Calculated properties

Cd4GeSe6 (Cc, monoclinic), antimony-on-selenium substitution (Sb_Se) (site 1 of 6), sublattice concentration 1/24
functional: r2SCAN+rVV10
theoretical energy separation between the highest filled and lowest empty states: 0.000 eV

ordered K0.5Na0.5NbO3 (Pm, monoclinic), strontium-on-potassium substitution (Sr_K), sublattice concentration 1/4
functional: DFT (PBEsol)
remark: doubtful
substitution energy E_sub: -2.5 eV

GaAl2P2Sb (Cm, monoclinic), (010) facet, d_slab = 4.0 Å
functional: HSE12s+SOC
electron affinity (EA): 3.6 eV

RuCo2Ni (R3m, rhombohedral)
functional: r2SCAN meta-GGA
DOS within ~0.2 eV of E_F: 1.089 states/eV per atom
Fermi velocity averaged over the Fermi surface: 3.059 10⁵ m/s
spin polarisation near the Fermi level: -31.65 %
largest atomic spin magnetic moment: 2.017 Bohr magnetons

MoVTe4 (Cm, monoclinic), nanosheet, 1-layer-thick film
functional: HSE06+D3(BJ)
workfunction: 5.0 eV

Pb4CdS5 (I4/m, tetragonal), (001) facet, d_slab = 5.9 Å
functional: TM
remark: doubtful: it includes the strain energy of another functional's geometry
surface energy: 0.2 J m-2

Sr2NiO3Cl (P4/nmm), (100) surface, 7.6 Å film
functional: HSE06 hybrid DFT
magnetization M: 0.1 μB per atom

CsAcSSe (R3m), neutral H interstitial, 28-atom cell
functional: DD-RSH-CAM
remark: doubtful
total magnetization of the cell: 1 Bohr magnetons